Computed values

We ran HSE06 on Al on Si's site next to Te on Si's site in diamond cubic Si in Fd-3m (charge 0, spin 1/2, about C3v symmetry, nucleus: Si with 4 Si at 2.35 to 2.36 Å, 3.64 Å from the atom with the most spin, mean of 6 alike) (remark: the cell is far too small for this state; the isotropic part lacks core polarization) and found that its ²⁹Si a$_{iso}$ is -11.0 MHz and its ²⁹Si anisotropic hyperfine parameter b (with A∥ = a + 2b) is -0.50 MHz. We ran PBEsol on HSE06 geometries on Si-site vanadium complexed with a C-site vacancy in 4H-carborundum in P6$_{3}$mc, #186 (4H polytype, charge +1, spin 1, on the hexagonal site of C and the hexagonal site of Si, about C3v symmetry, nucleus: Si with 4 C at 1.88 to 1.91 Å, 5.23 Å from the atom with the most spin, mean of 6 alike) (remark: rough, as it's sensitive to the k-mesh; the isotropic part lacks core polarization) and found that its ²⁹Si a$_{iso}$ is -2.10 MHz and its ²⁹Si anisotropic hyperfine parameter b (with A∥ = a + 2b) is -0.65 MHz. We ran PBEsol on HSE06 geometries on Si-site Ni in sinoite (disilicon dinitride oxide) (charge 0, spin 2, about C1 symmetry, nucleus: Si with 1 O at 1.61 Å and 3 N at 1.71 to 1.76 Å, 3.1 Å from the atom with the most spin) (remark: the isotropic part lacks core polarization) and found that its ²⁹Si a$_{iso}$ is 4.43 MHz and its ²⁹Si anisotropic hyperfine parameter b (with A∥ = a + 2b) is -0.38 MHz. When Si-site Os in β-trisilicon tetranitride in P6$_{3}$/m, #176 (charge +2, spin 1, about Cs symmetry, nucleus: Si with 4 N at 1.70 to 1.78 Å, 2.96 Å from the atom with the most spin) is calculated with HSE06 (remark: the ground state is unsure; the isotropic part lacks core polarization), the ²⁹Si a$_{iso}$ is -13.8 MHz and the ²⁹Si anisotropic hyperfine parameter b (with A∥ = a + 2b) is -1.39 MHz. When Si-site Re in alpha-quartz silicon(IV) oxide (charge 0, spin 1/2, about C2 symmetry, nucleus: Si with 4 O at 1.61 to 1.62 Å, 3.11 Å from the atom with the most spin, mean of 2 alike) is calculated with HSE06 (remark: the isotropic part lacks core polarization), the ²⁹Si a$_{iso}$ is -20.9 MHz and the ²⁹Si anisotropic hyperfine parameter b (with A∥ = a + 2b) is -1.79 MHz. We ran r2SCAN on HSE06 geometries on the B–N complex (B$_{Si}$–N$_{O}$) in zircon-type hafnium(IV) silicate (charge -1, spin 1/2, about Cs symmetry, nucleus: Si with 4 O at 1.62 to 1.63 Å, 4.12 Å from the atom with the most spin) (remark: the isotropic part lacks core polarization) and found that its ²⁹Si a$_{iso}$ is 1.17 MHz and its ²⁹Si anisotropic hyperfine parameter b (with A∥ = a + 2b) is -0.20 MHz. When interstitial vanadium (V, which isn't a vacancy) in zinc-blende SiGe in F-43m (an ordered alloy, charge +1, spin 2, about Td symmetry, nucleus: Si with 4 Ge at 2.40 Å, 4.62 Å from the atom with the most spin, mean of 12 alike) is calculated with r2SCAN on HSE06 geometries (remark: the ground state is unsure; a mean over unlike nuclei or directions; the isotropic part lacks core polarization), the ²⁹Si a$_{iso}$ is -3.19 MHz and the ²⁹Si anisotropic hyperfine parameter b (with A∥ = a + 2b) is -0.08 MHz.